DFT results

compound	space group	case	functional	remark	ionization energy [eV]
(1 0 0)-oriented trirutile Cr2WO6 surface	-	9.1 Å slab	DFT-PBEsol	not the ground state	5.4
(1 0 0)-oriented Pb4SnS5 surface	I4/m	9.3 Å slab	DFT-r2SCAN	doubtful: the cells may differ in a second way, such as a distortion that only some of them made, so their differences needn't come from the stated change	4.7
Ga2S3	Cmc2_1	2D slab, 1L	DFT (LDA)	-	6.6
(1 0 0)-oriented CdHg2Zn2Se5 surface	Imm2	6.2 Å slab	vdW-DF2	-	5.3